Calculated properties

compound & space group & system & functional & remark & principal ¹¹⁹Sn hyperfine coupling constant of smallest magnitude [MHz] & A(¹¹⁹Sn) principal value (middle in magnitude) [MHz] & principal ¹¹⁹Sn hyperfine coupling constant of largest magnitude [MHz] \\
\hline
rutile SnO2 & P42/mnm & In on Sn's site next to Nb on Sn's site, charge +1, spin 1/2, about Cs symmetry, nucleus: Sn with 6 O at 2.01 to 2.18 Å, 2.18 Å from the atom with the most spin & hybrid DFT (HSE06) & the isotropic part lacks core polarization & 92.8 & 99.4 & 113 \\